Computed values

r²SCAN predicts that cubic O7 Pt2 Sr2 (Fd-3m) has a reflectance at 450 nm of 33 %, a reflectance at 550 nm of 21 %, a reflectance at 633 nm of 18 % and a reflectance at 650 nm of 18 %.
r²SCAN gives orthorhombic Ga2 Ge1 Sr1 Zn1 (Imm2) a reflectance at 450 nm of 61 %, a reflectance at 550 nm of 58 %, a reflectance at 633 nm of 53 % and a reflectance at 650 nm of 54 %.
r²SCAN predicts that orthorhombic In3 Sr2 Zn1 (Pmm2) has a reflectance at 450 nm of 40 %, a reflectance at 550 nm of 56 %, a reflectance at 633 nm of 70 % and a reflectance at 650 nm of 71 %.
r²SCAN predicts that cubic Al3 Ba1 Ru1 (Pm-3m) has a reflectance at 450 nm of 46 %, a reflectance at 550 nm of 42 %, a reflectance at 633 nm of 38 % and a reflectance at 650 nm of 38 %.
r²SCAN predicts that tetragonal Au1 In2 Pd2 (P4/mbm) has a reflectance at 450 nm of 57 %, a reflectance at 550 nm of 58 %, a reflectance at 633 nm of 59 % and a reflectance at 650 nm of 59 %.
r²SCAN gives orthorhombic Al3 La2 (Fdd2) a reflectance at 450 nm of 57 %, a reflectance at 550 nm of 60 %, a reflectance at 633 nm of 59 % and a reflectance at 650 nm of 59 %.
r²SCAN gives orthorhombic Ti1 Zr1 (Pmma) a reflectance at 450 nm of 59 %, a reflectance at 550 nm of 63 %, a reflectance at 633 nm of 60 % and a reflectance at 650 nm of 61 %.
r²SCAN gives NiPtSb4 (P2/m) a reflectance at 450 nm of 63 %, a reflectance at 550 nm of 59 %, a reflectance at 633 nm of 58 % and a reflectance at 650 nm of 58 %.
r²SCAN predicts that tetragonal Ir4 Sn1 Ti1 Zn2 (P4/mmm) has a reflectance at 450 nm of 53 %, a reflectance at 550 nm of 54 %, a reflectance at 633 nm of 52 % and a reflectance at 650 nm of 51 %.
r²SCAN gives orthorhombic Ca1 Ga1 In3 Ir1 (Pmma) a reflectance at 450 nm of 59 %, a reflectance at 550 nm of 60 %, a reflectance at 633 nm of 60 % and a reflectance at 650 nm of 60 %.
r²SCAN predicts that CoIr3 (P63/mmc) has a reflectance at 450 nm of 65 %, a reflectance at 550 nm of 69 %, a reflectance at 633 nm of 70 % and a reflectance at 650 nm of 70 %.
r²SCAN predicts that trigonal K1 S8 Ti6 (P-3) has a reflectance at 450 nm of 37 %, a reflectance at 550 nm of 34 %, a reflectance at 633 nm of 42 % and a reflectance at 650 nm of 42 %.
r2SCAN+rVV10 predicts that tetragonal Bi2 Ca1 Ga1 (P4/mmm) has a reflectance at 450 nm of 73 %, a reflectance at 550 nm of 74 %, a reflectance at 633 nm of 78 % and a reflectance at 650 nm of 78 %.
r²SCAN predicts that rhombohedral Au1 Pd3 Sn6 (R-3m) has a reflectance at 450 nm of 68 %, a reflectance at 550 nm of 69 %, a reflectance at 633 nm of 65 % and a reflectance at 650 nm of 65 %.
r²SCAN gives tetragonal Ca1 Cu2 Ga2 (I4/mmm) a reflectance at 450 nm of 57 %, a reflectance at 550 nm of 67 %, a reflectance at 633 nm of 66 % and a reflectance at 650 nm of 66 %.
r²SCAN predicts that orthorhombic Ca1 Pt2 Si1 (Pnma) has a reflectance at 450 nm of 48 %, a reflectance at 550 nm of 47 %, a reflectance at 633 nm of 50 % and a reflectance at 650 nm of 50 %.
r²SCAN predicts that hexagonal Al1 Cu5 (P-62m) has a reflectance at 450 nm of 58 %, a reflectance at 550 nm of 75 %, a reflectance at 633 nm of 84 % and a reflectance at 650 nm of 84 %.
r²SCAN predicts that tetragonal Ba2 Ga1 Zn7 (P-4m2) has a reflectance at 450 nm of 55 %, a reflectance at 550 nm of 67 %, a reflectance at 633 nm of 67 % and a reflectance at 650 nm of 67 %.
r2SCAN+rVV10 predicts that LaAuBi (R-3m) has a reflectance at 450 nm of 47 %, a reflectance at 550 nm of 42 %, a reflectance at 633 nm of 41 % and a reflectance at 650 nm of 41 %.
r²SCAN predicts that cubic La2 Sn1 Zn1 (Fm-3m) has a reflectance at 450 nm of 57 %, a reflectance at 550 nm of 55 %, a reflectance at 633 nm of 52 % and a reflectance at 650 nm of 51 %.
r²SCAN gives tetragonal In11 La3 Pt1 (P4/mmm) a reflectance at 450 nm of 63 %, a reflectance at 550 nm of 70 %, a reflectance at 633 nm of 71 % and a reflectance at 650 nm of 70 %.
r²SCAN predicts that tetragonal Rh1 Sc1 Zn2 (I4/mmm) has a reflectance at 450 nm of 57 %, a reflectance at 550 nm of 53 %, a reflectance at 633 nm of 45 % and a reflectance at 650 nm of 44 %.
r²SCAN gives rhombohedral Ca2 Mg2 Zn1 (R-3m) a reflectance at 450 nm of 70 %, a reflectance at 550 nm of 68 %, a reflectance at 633 nm of 71 % and a reflectance at 650 nm of 72 %.
r²SCAN gives hexagonal C1 Hf1 In1 V1 (P63mc) a reflectance at 450 nm of 45 %, a reflectance at 550 nm of 53 %, a reflectance at 633 nm of 52 % and a reflectance at 650 nm of 52 %.
r²SCAN predicts that orthorhombic Al2 Ge2 In1 Rh1 Sc3 (Amm2) has a reflectance at 450 nm of 50 %, a reflectance at 550 nm of 48 %, a reflectance at 633 nm of 48 % and a reflectance at 650 nm of 48 %.
r²SCAN predicts that monoclinic C2 Nb1 Sc2 (C2/c) has a reflectance at 450 nm of 35 %, a reflectance at 550 nm of 37 %, a reflectance at 633 nm of 38 % and a reflectance at 650 nm of 39 %.
r²SCAN predicts that orthorhombic Al2 Ca1 Zn5 (Immm) has a reflectance at 450 nm of 66 %, a reflectance at 550 nm of 61 %, a reflectance at 633 nm of 57 % and a reflectance at 650 nm of 58 %.
r²SCAN predicts that monoclinic Ni1 Si3 Ti3 (C2/m) has a reflectance at 450 nm of 48 %, a reflectance at 550 nm of 49 %, a reflectance at 633 nm of 52 % and a reflectance at 650 nm of 52 %.
r²SCAN predicts that hexagonal Ge2 Mn1 Ni3 (P63/mmc) has a reflectance at 450 nm of 44 %, a reflectance at 550 nm of 51 %, a reflectance at 633 nm of 59 % and a reflectance at 650 nm of 60 %.
r²SCAN gives Y2Rh6P (Fm-3m) a reflectance at 450 nm of 48 %, a reflectance at 550 nm of 61 %, a reflectance at 633 nm of 57 % and a reflectance at 650 nm of 56 %.
r²SCAN predicts that rhombohedral Ag2 La1 Mg2 Sn2 (R-3m) has a reflectance at 450 nm of 55 %, a reflectance at 550 nm of 49 %, a reflectance at 633 nm of 49 % and a reflectance at 650 nm of 49 %.
r²SCAN predicts that orthorhombic Au8 Ge1 In2 (Immm) has a reflectance at 450 nm of 63 %, a reflectance at 550 nm of 70 %, a reflectance at 633 nm of 73 % and a reflectance at 650 nm of 73 %.